Computed values

DFT-r2SCAN run on beta-Si3N4 (P63/m), C on N's site next to Si on N's site (remark: the host may rearrange around C_N–Si_N(+2)) finished: (0/2+) defect level above the top of the valence band = 0.25 eV
DD-RSH-CAM run on Ag2BeSnSe4 (I-42m), Be on Sn's site (remark: further charges may be stable) finished: (2-/-) defect level above the top of the valence band = 0.78 eV, (2-/-) defect level below the bottom of the conduction band = 0.12 eV
DFT-HSE06 run on WOF₄ (I4), vanadium incorporated on the W sublattice finished: (0/+) defect level above the top of the valence band = 1.45 eV, (0/+) defect level below the bottom of the conduction band = 4.83 eV, (-/0) defect level above the top of the valence band = 2.41 eV, (-/0) defect level below the bottom of the conduction band = 3.87 eV
r2SCAN with HSE06 band edges run on SrTiO₃ (R3̄c), native Sr interstitial (Srᵢ) (remark: By its imaginary polar vibration the perfect crystal would distort at 0 K, and these numbers are for the undistorted form) finished: (+/2+) defect level above the top of the valence band = 3.40 eV, (+/2+) defect level below the bottom of the conduction band = 0.00 eV, (0/+) defect level above the top of the valence band = 3.40 eV, (0/+) defect level below the bottom of the conduction band = 0.00 eV
DFT-HSE06 run on CaAgScS₃ (P2₁/m), Fe incorporated on the Sc sublattice (Fe_{Sc}) finished: (-/0) defect level above the top of the valence band = 0.19 eV, (-/0) defect level below the bottom of the conduction band = 1.37 eV
DFT-HSE06 run on α-Al₂O₃ (R3̄c), Zn-H pair (Zn_{Al}–Hᵢ) finished: (+/2+) defect level above the top of the valence band = 0.37 eV, (+/2+) defect level below the bottom of the conduction band = 7.73 eV, (0/+) defect level above the top of the valence band = 0.55 eV, (0/+) defect level below the bottom of the conduction band = 7.56 eV, (2-/0) defect level above the top of the valence band = 6.03 eV, (2-/0) defect level below the bottom of the conduction band = 2.07 eV
r2SCAN with HSE06 band edges run on wittichenite (BiCu₃S₃), Pb incorporated on the Bi sublattice (Pb_{Bi}) finished: (-/0) defect level above the top of the valence band = 0.07 eV, (-/0) defect level below the bottom of the conduction band = 1.64 eV
r2SCAN with HSE06 band edges run on MgSO₄ (Pnma), vacant Mg site (Va_{Mg}) finished: (2-/-) defect level above the top of the valence band = 2.73 eV, (2-/-) defect level below the bottom of the conduction band = 5.11 eV
r2SCAN with HSE06 band edges run on alpha-Zn₂V₂O₇ (C2/c), vacant Zn site (Va_{Zn}) finished: (2+/3+) defect level above the top of the valence band = 0.21 eV, (2+/3+) defect level below the bottom of the conduction band = 3.83 eV, (+/2+) defect level above the top of the valence band = 0.36 eV, (+/2+) defect level below the bottom of the conduction band = 3.67 eV
r2SCAN with HSE06 band edges run on Zn₄Se₃S (R3m), Se on the Zn site (Se_{Zn}), crystallographic site 3a located at 0, 0, 0 (remark: further charges may be stable) finished: (+/2+) defect level above the top of the valence band = 0.17 eV, (+/2+) defect level below the bottom of the conduction band = 2.31 eV, (0/+) defect level above the top of the valence band = 0.55 eV, (0/+) defect level below the bottom of the conduction band = 1.92 eV, (2-/0) defect level above the top of the valence band = 1.69 eV, (2-/0) defect level below the bottom of the conduction band = 0.78 eV
r2SCAN with HSE06 band edges run on AgGaS2 (Pna21), Ga on Ag's site (remark: further charges may be stable) finished: (0/2+) defect level above the top of the valence band = 1.46 eV, (0/2+) defect level below the bottom of the conduction band = 0.92 eV
DFT-r2SCAN run on monoclinic HfO2 (P21/c), S on O's site next to interstitial O (remark: S_O–O_i(0) has rearranged away from the named sites) finished: (2-/0) defect level above the top of the valence band = 2.38 eV
r2SCAN+rVV10 with HSE06 band edges run on CsNaTe (P4/nmm), Tm on Na's site (remark: further charges may be stable; 4f levels left out) finished: (+/2+) defect level above the top of the valence band = 1.92 eV, (+/2+) defect level below the bottom of the conduction band = 0.97 eV
DFT-HSE06 run on TeSeO₄ (Cc), Sb incorporated on the Te sublattice (Sb_{Te}) finished: (-/+) defect level above the top of the valence band = 1.42 eV, (-/+) defect level below the bottom of the conduction band = 2.77 eV
DFT-HSE06 run on wurtzite-derived Mg₂SbN₃ (Cmc2₁), Sb on the N site (Sb_{N}), crystallographic site 8b, atomic coordinates (0.16, 0.17, 0.39) (remark: further charges may be stable) finished: (0/+) defect level above the top of the valence band = 1.43 eV, (0/+) defect level below the bottom of the conduction band = 1.28 eV
DFT-r2SCAN run on β-Ga₂O₃ (C2/m), Hf-Ti pair (Hf_{Ga}–Ti_{Ga}) finished: (+/2+) defect level above the top of the valence band = 2.60 eV
DD-RSH-CAM run on ZnRhF5 (C2/c), In on Zn's site (remark: further charges may be stable) finished: (0/+) defect level above the top of the valence band = 4.48 eV, (0/+) defect level below the bottom of the conduction band = 2.16 eV
DFT-HSE06 run on SiS₂ (P2₁/c), P incorporated on the S sublattice (P_{S}), reduced coordinates (0.25, 0.14, 0.49), position 4e finished: (0/+) defect level above the top of the valence band = 1.28 eV, (0/+) defect level below the bottom of the conduction band = 2.81 eV, (-/0) defect level above the top of the valence band = 2.24 eV, (-/0) defect level below the bottom of the conduction band = 1.84 eV
DFT-HSE06 run on Ba₂SrO₃ (Immm), Dy incorporated on the Sr sublattice (Dy_{Sr}) (remark: further charges may be stable; 4f levels left out) finished: (0/+) defect level above the top of the valence band = 3.54 eV, (0/+) defect level below the bottom of the conduction band = 0.00 eV
DD-RSH-CAM run on rhombohedral LaAlO₃ (R3̄c), vacant O site (Va_{O}) (remark: further charges may be stable) finished: (+/2+) defect level above the top of the valence band = 4.28 eV, (+/2+) defect level below the bottom of the conduction band = 2.18 eV, (0/+) defect level above the top of the valence band = 4.70 eV, (0/+) defect level below the bottom of the conduction band = 1.76 eV
DFT-HSE06 run on CaCuSb (P6₃/mmc), Te incorporated on the Sb sublattice (Te_{Sb}) finished: (0/+) defect level above the top of the valence band = 0.28 eV, (0/+) defect level below the bottom of the conduction band = 0.01 eV
r2SCAN with HSE06 band edges run on Sr₂CaO₃ (P3̄m1), vacant Ca site (Va_{Ca}) finished: (2-/-) defect level above the top of the valence band = 1.43 eV, (2-/-) defect level below the bottom of the conduction band = 3.44 eV
DFT-HSE06 run on RbMoO₃(IO₃) (Pna2₁), Ta incorporated on the Mo sublattice (Ta_{Mo}) finished: (-/+) defect level above the top of the valence band = 1.27 eV, (-/+) defect level below the bottom of the conduction band = 2.48 eV
DD-RSH-CAM run on argyrodite (Ag₈GeS₆), vacant S site (Va_{S}), crystallographic site 4a located at 0.12, 0.27, -0.01 (remark: further charges may be stable) finished: (0/2+) defect level above the top of the valence band = 0.55 eV, (0/2+) defect level below the bottom of the conduction band = 1.21 eV
r2SCAN with HSE06 band edges run on Cd₃ZnO₄ (Pmn2₁), In incorporated on the Cd sublattice (In_{Cd}), crystallographic site 4b, atomic coordinates (0.25, 0.33, 0.5) (remark: further charges may be stable; Its formation energy is below zero at every Fermi level, so either the crystal takes up this defect in bulk, or a competing phase that would limit it isn't listed) finished: (0/+) defect level above the top of the valence band = 1.29 eV, (0/+) defect level below the bottom of the conduction band = 0.01 eV
DFT-HSE06 run on CaZn₂Sb₂ (P3̄m1), O incorporated on the Sb sublattice (O_{Sb}) (remark: further charges may be stable) finished: (-/0) defect level above the top of the valence band = 0.00 eV, (-/0) defect level below the bottom of the conduction band = 0.50 eV
r2SCAN with HSE06 band edges run on Li₃NbO₄ (P2/c), vacant O site (Va_{O}), on the 4g position, fractional coordinates 0.26, 0.14, 0.02 finished: (+/2+) defect level above the top of the valence band = 3.82 eV, (+/2+) defect level below the bottom of the conduction band = 1.66 eV
DD-RSH-CAM run on Bi2Se2S (R3m), F on S's site finished: (0/+) defect level above the top of the valence band = 1.03 eV, (0/+) defect level below the bottom of the conduction band = 0.00 eV
DFT-HSE06 run on LiNbO3-type ZnGeO3 (R3c), Cl on O's site finished: (0/+) defect level above the top of the valence band = 3.67 eV, (0/+) defect level below the bottom of the conduction band = 0.01 eV
DFT-HSE06 run on α-Li₂O, vanadium incorporated on the Li sublattice finished: (2+/3+) defect level above the top of the valence band = 0.89 eV, (2+/3+) defect level below the bottom of the conduction band = 5.77 eV, (+/2+) defect level above the top of the valence band = 3.50 eV, (+/2+) defect level below the bottom of the conduction band = 3.15 eV, (0/+) defect level above the top of the valence band = 4.73 eV, (0/+) defect level below the bottom of the conduction band = 1.92 eV
DFT-HSE06 run on Mg2V2O7 (P-1), Mg on V's site, site 2i at 0.36 0.29 0.86 finished: (3-/2-) defect level above the top of the valence band = 3.33 eV, (3-/2-) defect level below the bottom of the conduction band = 1.14 eV
DD-RSH-CAM run on Sr2Sn (Pnma), C on Sn's site (remark: further charges may be stable) finished: (0/2+) defect level above the top of the valence band = 0.02 eV, (0/2+) defect level below the bottom of the conduction band = 0.53 eV